Simulation summary

Formula & Symmetry & Case & Functional & Result \\
\hline
15R-silicon carbide & - & interstitial C & r2SCAN with HSE06 band edges & E(2+/+) - E$_{VBM}$ 0.95 eV; E$_{CBM}$ - E(2+/+) 1.91 eV; E(+/0) - E$_{VBM}$ 1.66 eV; E$_{CBM}$ - E(+/0) 1.20 eV; E(0/-) - E$_{VBM}$ 2.74 eV; E$_{CBM}$ - E(0/-) 0.11 eV \\
silver gallium telluride & P$\bar{4}$m2, no. 115 & (100) slab, top layer AgTe, then GaTe and, on the other side, top layer GaTe, then AgTe & r2SCAN+rVV10 & average surface energy 0.49 J/m^2; directionally averaged mean tensile surface stress f 0.8 N/m \\